crystal  functional  lowest ω_opt(Γ) (< 0 if imaginary) [cm^-1]
fluorite-type tin dioxide  DFT-PBE  283.6